Relaxed structures from a DFT study of an N dangling bond (backed by two Al and one Ga) near the interface of SiO2 on the polar faces of Al0.25Ga0.75N

They can include metastable forms and reference structures, such as a clean host or a free molecule. Learned potentials proposed many of the starting structures, and made any amorphous part.

A reaction's end (Al20Ga59H6N75O73Si33), relaxed in r2SCAN:
266
Lattice="11.4786 0 0 -0.4415 11.4701 0 0.8757 -0.6175 24.9292" pbc="T T T"
N 2.271 8.855 0.429
N 8.485 7.163 0.488
N 4.624 11.067 0.581
N 9.39 4.146 0.684
N 6.231 4.891 0.748
N 3.284 5.723 0.716
N 0.145 6.453 0.697
N 5.414 7.932 0.69
N 1.862 0.408 0.846
N 1.015 3.389 0.847
N 7.779 10.323 0.833
N 10.352 1.116 0.911
N 7.212 1.899 0.872
N 4.115 2.694 0.948
N 10.721 9.588 0.908
Ga 10.308 7.792 1.203
Ga 4.069 9.302 1.21
Ga 3.722 0.843 1.308
Ga 11.141 4.714 1.341
Ga 8.025 5.407 1.266
Ga 1.901 7.042 1.262
Ga 7.221 8.493 1.319
Al 0.963 10.051 1.277
Ga 6.781 0.084 1.373
Ga 8.997 2.388 1.424
Ga 2.771 3.978 1.425
Al 5.007 6.173 1.38
Al 0.585 1.646 1.464
Ga 5.892 3.168 1.503
Al 9.51 10.808 1.473
N 8.024 5.448 3.247
N 10.264 7.703 3.225
N 4.102 9.228 3.214
N 1.114 9.995 3.215
N 6.763 0.089 3.309
N 3.717 0.859 3.279
N 0.613 1.642 3.321
N 11.162 4.689 3.284
N 4.999 6.219 3.278
N 1.966 7.018 3.251
N 7.155 8.487 3.26
N 9.412 10.818 3.343
N 8.966 2.409 3.356
N 5.9 3.207 3.413
N 2.798 4 3.358
Ga 10.775 9.5 3.816
Ga 1.942 0.324 3.882
Ga 4.111 2.655 3.945
Ga 1.021 3.436 3.946
Ga 9.386 4.216 3.93
Al 6.311 4.978 3.925
Al 3.252 5.753 3.907
Ga 0.153 6.486 3.876
Ga 8.517 7.222 3.898
Al 5.418 7.991 3.865
Al 2.376 8.766 3.883
Ga 7.649 10.276 3.936
Ga 4.558 11.022 3.919
Ga 10.313 1.128 3.951
Ga 7.2 1.877 3.975
N 1.934 0.347 5.828
N 6.32 4.976 5.821
N 3.228 5.759 5.811
N 5.409 8.03 5.779
N 2.403 8.739 5.813
N 10.77 9.516 5.796
N 10.315 1.12 5.88
N 7.186 1.841 5.908
N 4.109 2.652 5.885
N 0.99 3.447 5.878
N 9.437 4.218 5.876
N 0.185 6.451 5.855
N 8.515 7.248 5.854
N 7.613 10.311 5.888
N 4.592 11.011 5.886
Al 1.923 6.986 6.423
Ga 10.302 7.751 6.449
Ga 1.047 10.032 6.446
Ga 9.431 10.778 6.444
Al 6.758 0.09 6.491
Ga 3.694 0.844 6.482
Ga 0.614 1.627 6.478
Ga 8.976 2.403 6.465
Ga 5.892 3.19 6.492
Ga 2.776 3.963 6.456
Al 11.18 4.701 6.456
Ga 8.076 5.467 6.521
Ga 5.005 6.251 6.504
Ga 7.17 8.506 6.503
Al 4.136 9.257 6.454
N 11.183 4.669 8.342
N 1.929 6.963 8.327
N 6.758 0.11 8.386
N 3.672 0.889 8.438
N 0.65 1.581 8.422
N 8.975 2.388 8.383
N 5.864 3.229 8.448
N 2.81 3.921 8.394
N 10.276 7.773 8.404
N 4.178 9.234 8.37
N 1.066 10.097 8.419
N 9.438 10.769 8.386
N 8.035 5.445 8.475
N 5.06 6.248 8.502
N 7.132 8.482 8.469
Al 4.116 2.678 8.947
Ga 0.117 6.467 8.941
Ga 2.379 8.763 8.918
Al 1.956 0.37 9.046
Ga 10.308 1.104 8.975
Ga 7.206 1.911 9.03
Ga 1.032 3.394 9.04
Ga 9.416 4.168 9.024
Ga 3.273 5.687 9.035
Ga 7.658 10.284 9.004
Ga 4.56 11.044 9.032
Al 6.32 4.953 9.137
Ga 8.516 7.243 9.106
Ga 10.777 9.538 9.07
Al 5.421 8.01 9.156
N 4.088 2.728 10.786
N 10.303 1.12 10.882
N 9.436 4.104 10.936
N 0.154 6.49 10.868
N 2.362 8.689 10.858
N 7.694 10.291 10.924
N 1.992 0.39 10.999
N 7.258 1.916 10.982
N 0.997 3.31 10.986
N 3.205 5.723 11.025
N 8.538 7.244 11.05
N 4.535 11.024 11.022
N 6.319 4.932 11.1
N 10.827 9.578 11.074
Al 1.876 6.955 11.189
N 5.344 8.079 11.151
Ga 6.796 0.114 11.53
Ga 3.805 1 11.507
Ga 11.202 4.673 11.52
Ga 9.435 10.832 11.534
Al 0.553 1.542 11.563
Al 9.024 2.369 11.563
Ga 5.823 3.083 11.584
Ga 1.176 10.052 11.564
Ga 2.75 3.892 11.661
Ga 8.165 5.408 11.667
Ga 10.333 7.741 11.744
Ga 7.221 8.54 11.691
Al 3.946 9.337 11.665
Ga 4.979 6.214 11.802
O 5.083 1.972 13.037
O 2.702 9.747 13.114
O 11.722 0.958 13.183
H 2.801 3.782 13.18
O 6.953 -0.067 13.301
O 9.314 2.13 13.257
O 11.404 5.131 13.262
H 10.544 7.855 13.258
O 8.707 5.256 13.382
O 7.535 8.911 13.461
O 5.002 6.02 13.628
O 9.099 11.034 13.743
Si 10.305 1.08 13.963
Si 7.515 10.406 14.045
Si 10.099 5.231 14.189
Si 5.222 2.263 14.647
O 3.291 7.688 14.615
Si 3.03 9.272 14.682
O 6.404 3.4 14.772
O 4.422 10.03 14.925
Si 4.157 6.35 14.961
O 3.749 2.711 15.149
O 10.168 3.996 15.227
O 10.118 6.545 15.175
O 3.013 5.226 15.254
O 10.637 1.453 15.5
O 5.624 1.009 15.574
O 6.946 10.475 15.572
O 1.169 3.231 15.685
Si 2.705 3.741 15.824
O 1.911 9.539 15.82
O 7.774 5.576 15.896
Si 5.398 10.91 15.866
Si 11.082 2.947 16.013
Si 7.142 4.061 16.067
O 5.067 6.584 16.326
Si 8.968 6.658 16.287
O 8.654 8.256 16.52
O 10.943 9.644 16.649
O 8.15 2.995 16.75
O 5.94 4.266 17.142
Si 0.994 9.388 17.163
Si 9.493 9.38 17.349
O 2.992 3.769 17.394
O 4.915 10.557 17.361
O 10.642 3.056 17.582
O 8.64 10.735 17.639
Si 5.608 5.766 17.655
O 9.49 6.171 17.744
O 1.106 7.936 17.924
Si 9.087 2.958 18.084
O 1.462 10.541 18.227
O 6.938 6.279 18.485
Si 3.155 4.607 18.743
O 4.406 5.642 18.718
O 9.899 8.889 18.847
Si 5.397 -0.465 18.914
O 8.908 1.58 18.89
Si 8.447 5.777 18.922
Si 8.499 0.028 18.97
O 1.852 5.537 18.968
O 4.511 0.885 19.114
O 8.597 4.163 19.072
O 6.925 -0.076 19.181
Si 1.41 7.059 19.282
Si 1.711 -0.368 19.75
O 3.426 3.436 19.812
O 4.474 9.724 19.806
O 2.119 1.183 19.954
O 2.624 7.807 20.043
Si 3.606 1.855 20.071
Si 9.986 9.825 20.174
O 11.214 10.867 20.17
O 8.918 6.506 20.283
O 11.597 6.859 20.262
O 8.684 10.76 20.276
Si 3.29 9.109 20.736
O 2.165 10.272 20.805
Si 10.214 7.104 21.053
O 10.118 8.708 21.322
O 4.355 1.888 21.498
O 5.825 -0.252 22.082
O 3.656 8.69 22.272
Si 5.259 1.155 22.592
O 10.12 6.427 22.554
O 5.345 4.18 23.232
O 1.553 7.308 23.191
O 6.225 8.653 23.184
O 11.49 4.258 23.293
O 2.755 4.715 23.333
O 6.452 1.932 23.378
O 10.169 1.922 23.359
O 8.776 4.122 23.38
O 7.412 6.272 23.389
O 8.254 -0.559 23.531
O 1.552 0.88 23.455
O 4.701 6.612 23.525
O 8.843 8.314 23.542
Ga 6.031 10.391 23.538
O 10.327 10.385 23.482
Si 2.661 8.397 23.552
H 11.061 9.742 23.554
O 1.938 9.877 23.612
O 4.132 0.63 23.716
Ga 7.012 3.72 23.738
Ga 1.187 5.58 23.68
Si 8.979 6.708 23.68
Si 10.199 3.471 23.801
Si 4.205 5.085 23.843
Si 6.161 7.241 23.845
Ga 11.311 0.696 23.921
Si 2.712 -0.063 24.022
Si 8.821 9.811 24.024
H 8.05 1.26 24.777
H 1.929 2.776 24.752
H 5.084 2.123 24.864

A reaction's end (Al20Ga59H6N75O73Si33), relaxed in r2SCAN:
266
Lattice="11.4786 0 0 -0.4415 11.4701 0 0.8757 -0.6175 24.9292" pbc="T T T"
N 2.311 8.859 0.415
N 8.501 7.188 0.49
N 4.63 11.086 0.603
N 9.402 4.165 0.681
N 6.237 4.91 0.738
N 3.274 5.732 0.712
N 0.146 6.465 0.697
N 5.439 7.95 0.695
N 7.805 10.335 0.827
N 1.89 0.43 0.857
N 10.379 1.128 0.922
N 7.232 1.917 0.867
N 1.032 3.407 0.853
N 10.787 9.562 0.914
N 4.144 2.713 0.974
Ga 10.304 7.798 1.249
Ga 4.114 9.32 1.227
Ga 3.748 0.863 1.337
Ga 8.033 5.424 1.255
Ga 1.911 7.046 1.274
Ga 7.245 8.534 1.316
Al 1 10.075 1.299
Ga 6.821 0.094 1.355
Ga 9.025 2.386 1.407
Ga 2.788 3.982 1.437
Ga 11.144 4.708 1.356
Al 5.018 6.188 1.374
Al 9.548 10.809 1.412
Al 0.591 1.658 1.464
Ga 5.923 3.185 1.504
N 8.036 5.459 3.242
N 10.278 7.707 3.243
N 4.12 9.237 3.221
N 1.144 10.009 3.224
N 6.784 0.1 3.303
N 3.737 0.873 3.299
N 0.634 1.654 3.325
N 8.983 2.419 3.35
N 11.177 4.701 3.29
N 5.009 6.231 3.275
N 1.976 7.031 3.25
N 7.172 8.497 3.261
N 9.441 10.817 3.314
N 5.92 3.22 3.416
N 2.811 4.013 3.366
Ga 10.794 9.515 3.813
Ga 1.961 0.342 3.892
Ga 10.328 1.128 3.931
Ga 9.394 4.222 3.928
Al 6.325 4.989 3.924
Al 3.266 5.764 3.911
Ga 0.166 6.493 3.89
Ga 8.523 7.23 3.904
Al 5.438 8 3.866
Al 2.396 8.778 3.892
Ga 7.678 10.289 3.92
Ga 4.585 11.035 3.922
Ga 7.221 1.885 3.969
Ga 4.132 2.671 3.951
Ga 1.035 3.443 3.953
N 1.948 0.356 5.835
N 6.333 4.986 5.82
N 3.241 5.769 5.813
N 5.424 8.037 5.779
N 2.418 8.746 5.818
N 10.787 9.524 5.795
N 10.329 1.126 5.87
N 7.2 1.85 5.906
N 4.124 2.663 5.891
N 1.002 3.456 5.883
N 9.45 4.227 5.876
N 0.199 6.459 5.861
N 8.529 7.255 5.858
N 7.631 10.319 5.88
N 4.609 11.019 5.888
Al 1.937 6.994 6.431
Ga 1.06 10.041 6.448
Ga 9.446 10.787 6.44
Al 6.776 0.097 6.486
Ga 3.71 0.852 6.483
Ga 0.624 1.634 6.478
Ga 8.991 2.408 6.459
Ga 5.908 3.199 6.492
Ga 2.789 3.971 6.459
Al 11.191 4.707 6.46
Ga 8.088 5.474 6.523
Ga 5.02 6.26 6.505
Ga 10.315 7.761 6.451
Ga 7.185 8.518 6.5
Al 4.152 9.265 6.455
N 11.192 4.676 8.345
N 1.94 6.969 8.332
N 6.77 0.116 8.384
N 3.684 0.895 8.439
N 0.66 1.587 8.423
N 8.987 2.393 8.38
N 5.875 3.236 8.448
N 2.82 3.928 8.396
N 10.288 7.779 8.406
N 4.19 9.239 8.37
N 1.077 10.103 8.422
N 9.45 10.775 8.384
N 8.045 5.451 8.476
N 5.071 6.254 8.502
N 7.143 8.488 8.468
Al 4.127 2.684 8.945
Ga 0.126 6.472 8.946
Ga 2.391 8.77 8.917
Al 1.967 0.377 9.049
Ga 10.32 1.109 8.974
Ga 7.218 1.916 9.026
Ga 1.041 3.4 9.042
Ga 9.426 4.173 9.025
Ga 3.285 5.692 9.036
Ga 7.67 10.29 9.001
Ga 4.571 11.05 9.03
Al 6.33 4.959 9.138
Ga 8.527 7.248 9.105
Ga 10.789 9.544 9.072
Al 5.432 8.015 9.155
N 4.095 2.734 10.783
N 10.311 1.124 10.881
N 9.443 4.108 10.938
N 0.163 6.494 10.874
N 2.371 8.694 10.855
N 7.703 10.294 10.921
N 2.001 0.395 11.004
N 7.265 1.919 10.979
N 1.003 3.315 10.989
N 3.213 5.728 11.025
N 8.548 7.246 11.049
N 4.541 11.026 11.02
N 6.325 4.936 11.102
N 10.837 9.581 11.077
Al 1.885 6.961 11.185
N 5.352 8.081 11.151
Ga 6.802 0.116 11.524
Ga 3.815 1.006 11.511
Ga 11.208 4.678 11.527
Ga 9.443 10.835 11.532
Al 0.56 1.545 11.566
Al 9.03 2.372 11.561
Ga 5.83 3.085 11.578
Ga 1.186 10.055 11.569
Ga 2.758 3.898 11.658
Ga 8.171 5.412 11.667
Ga 10.341 7.745 11.748
Ga 7.229 8.542 11.684
Al 3.953 9.339 11.662
Ga 4.984 6.218 11.807
O 5.083 1.956 13.026
O 2.692 9.736 13.115
O 11.721 0.959 13.185
H 2.81 3.791 13.176
O 6.948 -0.074 13.295
O 9.311 2.128 13.255
O 11.389 5.132 13.272
H 10.545 7.857 13.263
O 8.692 5.253 13.388
O 7.538 8.905 13.456
O 4.99 6.032 13.636
O 9.097 11.03 13.737
Si 10.3 1.076 13.96
Si 7.513 10.4 14.037
Si 10.082 5.226 14.196
Si 5.207 2.244 14.637
O 3.264 7.676 14.641
Si 3.006 9.262 14.686
O 6.38 3.39 14.774
O 4.401 10.016 14.929
Si 4.139 6.34 14.97
O 3.724 2.682 15.117
O 10.149 3.988 15.231
O 3.001 5.205 15.247
O 10.095 6.535 15.191
O 10.622 1.442 15.5
O 5.609 0.994 15.569
O 6.936 10.463 15.561
O 1.149 3.221 15.68
Si 2.69 3.715 15.804
O 1.869 9.537 15.808
O 7.75 5.559 15.907
Si 5.389 10.894 15.858
Si 11.063 2.937 16.014
Si 7.12 4.043 16.072
O 5.04 6.559 16.346
Si 8.94 6.643 16.299
O 8.617 8.239 16.529
O 10.892 9.651 16.647
O 8.131 2.973 16.746
Si 0.944 9.379 17.146
O 5.922 4.239 17.152
O 3 3.721 17.37
Si 9.448 9.37 17.357
O 4.922 10.534 17.356
O 10.621 3.039 17.584
Si 5.576 5.732 17.673
O 8.58 10.714 17.651
O 9.455 6.161 17.762
O 1.033 7.91 17.882
Si 9.065 2.935 18.083
O 1.429 10.509 18.227
O 6.902 6.247 18.513
Si 3.106 4.565 18.719
O 4.365 5.592 18.727
O 8.883 1.559 18.891
O 1.787 5.492 18.889
Si 8.416 5.748 18.937
O 9.86 8.88 18.852
Si 4.926 10.992 18.904
Si 8.457 0.013 18.986
O 4.462 0.862 19.074
O 8.57 4.136 19.072
O 6.883 -0.074 19.214
Si 1.363 7.016 19.219
Si 1.677 -0.426 19.761
O 3.325 3.397 19.8
O 4.437 9.704 19.79
O 2.624 7.733 19.933
O 2.117 1.107 20.016
Si 3.584 1.826 20.062
Si 9.948 9.815 20.187
O 11.171 10.858 20.159
O 8.905 6.453 20.309
O 11.59 6.843 20.265
O 8.641 10.742 20.289
Si 3.254 9.024 20.668
O 2.095 10.141 20.789
Si 10.197 7.092 21.047
O 10.083 8.685 21.315
O 4.407 1.909 21.442
O 5.715 -0.271 22.145
O 3.618 8.491 22.178
Si 5.263 1.199 22.591
O 10.154 6.473 22.588
O 11.48 4.236 23.25
O 2.738 4.95 23.248
O 6.128 8.668 23.174
O 6.503 1.953 23.321
O 5.29 4.144 23.264
O 1.412 7.512 23.289
O 10.184 1.905 23.39
O 8.778 4.114 23.375
O 7.419 6.268 23.389
O 1.545 0.914 23.497
O 4.738 6.621 23.549
O 8.735 8.34 23.543
O 10.337 10.367 23.523
O 8.218 -0.549 23.567
H 0.643 8.059 23.558
Si 2.804 8.484 23.578
O 2.19 9.972 23.56
Ga 6.037 10.407 23.561
O 4.118 0.831 23.748
Ga 7.007 3.734 23.724
Ga 1.116 5.545 23.727
Si 8.975 6.76 23.69
Si 10.191 3.447 23.798
Si 4.199 5.121 23.847
Ga 11.284 0.583 23.88
Si 6.191 7.266 23.852
Si 2.751 0.036 24.042
Si 8.893 9.87 23.984
H 8.075 1.272 24.77
H 1.921 2.747 24.758
H 5.081 2.131 24.889

A reaction's end (Al20Ga59H6N75O73Si33), relaxed in r2SCAN:
266
Lattice="11.4786 0 0 -0.4415 11.4701 0 0.8757 -0.6175 24.9292" pbc="T T T"
N 2.296 8.834 0.446
N 8.493 7.17 0.49
N 4.623 11.057 0.586
N 9.402 4.15 0.686
N 6.239 4.888 0.747
N 3.293 5.711 0.724
N 0.159 6.441 0.707
N 5.42 7.926 0.688
N 1.032 3.389 0.85
N 10.754 9.56 0.845
N 7.785 10.319 0.841
N 1.879 0.41 0.865
N 10.373 1.127 0.929
N 7.224 1.898 0.867
N 4.132 2.691 0.953
Ga 10.291 7.708 1.234
Ga 4.093 9.295 1.217
Ga 6.792 0.079 1.35
Ga 3.744 0.843 1.31
Ga 11.153 4.694 1.341
Ga 8.03 5.401 1.255
Ga 1.919 7.027 1.27
Ga 7.219 8.51 1.307
Al 1.051 10.061 1.283
Ga 9.013 2.386 1.407
Ga 2.785 3.969 1.43
Al 5.019 6.168 1.379
Al 9.485 10.85 1.438
Al 0.593 1.651 1.458
Ga 5.909 3.164 1.5
N 8.036 5.448 3.244
N 10.276 7.72 3.213
N 4.108 9.225 3.221
N 1.103 9.982 3.2
N 6.776 0.086 3.301
N 3.728 0.853 3.284
N 0.628 1.643 3.322
N 11.171 4.689 3.287
N 5.008 6.217 3.28
N 1.974 7.013 3.258
N 7.161 8.483 3.257
N 9.446 10.793 3.311
N 8.976 2.403 3.351
N 5.911 3.204 3.413
N 2.809 3.996 3.363
Ga 1.951 0.327 3.878
Ga 10.326 1.122 3.932
Ga 4.123 2.652 3.946
Ga 1.032 3.434 3.949
Ga 9.393 4.209 3.926
Al 6.321 4.975 3.922
Al 3.264 5.748 3.91
Ga 0.165 6.481 3.876
Ga 8.516 7.221 3.894
Al 5.425 7.987 3.866
Al 2.384 8.76 3.883
Ga 10.784 9.501 3.865
Ga 7.663 10.272 3.917
Ga 4.575 11.02 3.918
Ga 7.211 1.871 3.968
N 1.941 0.341 5.825
N 6.328 4.974 5.819
N 3.235 5.758 5.813
N 8.527 7.247 5.849
N 5.417 8.028 5.78
N 2.407 8.74 5.811
N 10.778 9.514 5.813
N 10.322 1.113 5.867
N 7.194 1.839 5.905
N 4.117 2.65 5.887
N 0.997 3.445 5.88
N 9.445 4.215 5.874
N 0.189 6.452 5.851
N 7.626 10.31 5.876
N 4.602 11.009 5.886
Al 1.93 6.985 6.423
Al 6.768 0.088 6.486
Ga 3.703 0.841 6.48
Ga 0.62 1.623 6.475
Ga 8.984 2.399 6.459
Ga 5.901 3.188 6.49
Ga 2.784 3.96 6.457
Al 11.186 4.698 6.456
Ga 8.083 5.464 6.519
Ga 5.014 6.248 6.504
Ga 10.307 7.744 6.461
Ga 7.179 8.507 6.498
Al 4.144 9.256 6.453
Ga 1.06 10.032 6.458
Ga 9.435 10.781 6.451
N 11.188 4.67 8.341
N 1.934 6.963 8.325
N 6.765 0.108 8.383
N 3.677 0.887 8.437
N 0.655 1.579 8.419
N 8.982 2.386 8.379
N 5.87 3.229 8.446
N 2.815 3.921 8.394
N 10.283 7.773 8.409
N 4.183 9.233 8.369
N 1.072 10.096 8.425
N 9.444 10.769 8.388
N 8.04 5.446 8.473
N 5.065 6.248 8.501
N 7.138 8.482 8.465
Al 4.121 2.677 8.944
Ga 0.123 6.465 8.946
Ga 2.385 8.761 8.922
Ga 10.314 1.104 8.977
Ga 7.212 1.91 9.027
Ga 1.036 3.393 9.04
Ga 9.422 4.167 9.022
Ga 3.278 5.686 9.035
Ga 7.664 10.283 9.006
Ga 4.565 11.044 9.031
Al 1.962 0.371 9.052
Al 6.325 4.952 9.136
Ga 8.521 7.242 9.108
Ga 10.784 9.539 9.079
Al 5.427 8.01 9.154
N 4.091 2.729 10.782
N 10.306 1.121 10.882
N 9.438 4.104 10.934
N 0.159 6.49 10.87
N 2.366 8.688 10.861
N 7.699 10.291 10.925
N 1.996 0.391 11.003
N 7.26 1.916 10.979
N 0.998 3.31 10.986
N 3.208 5.723 11.023
N 8.542 7.245 11.05
N 4.538 11.025 11.021
N 6.321 4.933 11.099
N 5.348 8.08 11.149
N 10.833 9.58 11.08
Al 1.88 6.954 11.195
Ga 6.799 0.114 11.526
Ga 3.809 1.003 11.513
Ga 11.204 4.674 11.524
Ga 9.439 10.833 11.54
Al 0.556 1.541 11.566
Al 9.026 2.37 11.562
Ga 5.825 3.083 11.582
Ga 1.184 10.054 11.581
Ga 2.753 3.892 11.659
Ga 8.167 5.409 11.665
Ga 10.336 7.741 11.747
Ga 7.224 8.541 11.691
Al 3.949 9.338 11.663
Ga 4.98 6.216 11.803
O 5.074 1.973 13.035
O 2.679 9.757 13.113
O 11.719 0.955 13.185
H 2.803 3.783 13.178
O 6.95 -0.065 13.298
O 9.313 2.131 13.255
O 11.397 5.139 13.264
H 10.544 7.856 13.261
O 8.7 5.257 13.381
O 7.532 8.912 13.461
O 4.993 6.034 13.63
O 9.094 11.034 13.745
Si 10.301 1.08 13.965
Si 7.509 10.407 14.046
Si 10.091 5.236 14.191
Si 5.21 2.27 14.645
O 3.273 7.696 14.609
Si 3.01 9.28 14.683
O 6.388 3.412 14.765
O 4.404 10.04 14.913
Si 4.141 6.359 14.96
O 3.737 2.716 15.147
O 10.158 3.999 15.224
O 3 5.231 15.245
O 10.105 6.551 15.176
O 10.63 1.456 15.501
O 5.617 1.016 15.568
O 6.929 10.474 15.568
O 1.157 3.235 15.682
Si 2.692 3.747 15.822
O 1.897 9.547 15.826
O 7.758 5.589 15.891
Si 5.382 10.915 15.859
Si 11.071 2.952 16.014
Si 7.125 4.075 16.061
O 5.044 6.594 16.329
Si 8.954 6.668 16.287
O 8.643 8.266 16.52
O 10.927 9.658 16.649
O 8.135 3.008 16.74
O 5.921 4.276 17.135
Si 0.974 9.393 17.168
O 2.975 3.78 17.392
Si 9.478 9.393 17.352
O 4.891 10.564 17.351
O 10.625 3.064 17.58
O 8.618 10.745 17.632
Si 5.586 5.773 17.657
O 9.469 6.179 17.745
O 1.075 7.931 17.911
Si 9.068 2.968 18.077
O 1.444 10.533 18.244
O 6.917 6.285 18.484
Si 3.131 4.61 18.747
O 4.383 5.644 18.719
Si 5.374 -0.458 18.904
O 8.883 1.59 18.879
Si 8.426 5.782 18.923
O 9.882 8.909 18.851
Si 8.476 0.039 18.963
O 1.824 5.538 18.972
O 4.487 0.892 19.108
O 8.573 4.169 19.065
O 6.902 -0.068 19.169
Si 1.379 7.063 19.276
Si 1.691 -0.371 19.768
O 3.4 3.437 19.812
O 4.451 9.727 19.79
O 2.103 1.18 19.966
O 2.601 7.814 20.019
Si 3.588 1.856 20.075
Si 9.958 9.839 20.189
O 11.194 10.871 20.185
O 8.897 6.5 20.287
O 11.572 6.883 20.267
O 8.66 10.781 20.272
Si 3.272 9.107 20.721
O 2.152 10.271 20.821
Si 10.185 7.122 21.056
O 10.05 8.716 21.327
O 4.348 1.889 21.497
O 5.791 -0.265 22.08
O 3.648 8.657 22.243
Si 5.254 1.152 22.589
O 10.104 6.451 22.562
O 5.349 4.171 23.239
O 1.556 7.309 23.24
O 6.154 8.63 23.158
O 11.484 4.272 23.284
O 2.755 4.697 23.345
O 6.455 1.927 23.365
O 10.203 1.909 23.381
O 8.783 4.098 23.381
O 7.401 6.247 23.397
O 1.553 0.876 23.494
O 4.684 6.599 23.539
Si 2.701 8.377 23.55
Ga 6.022 10.369 23.523
O 8.209 -0.568 23.563
O 8.74 8.323 23.568
O 10.344 10.343 23.613
O 4.135 0.649 23.732
Ga 7.022 3.709 23.728
Ga 1.192 5.569 23.681
Si 8.959 6.736 23.677
O 2.006 9.86 23.67
Si 10.212 3.455 23.797
Si 6.153 7.23 23.839
Ga 11.287 0.587 23.878
Si 4.206 5.067 23.851
Si 2.721 -0.058 24.033
Si 8.871 9.851 23.997
H 8.064 1.252 24.77
H 1.938 2.762 24.753
H 11.575 9.036 24.753
H 5.096 2.117 24.868
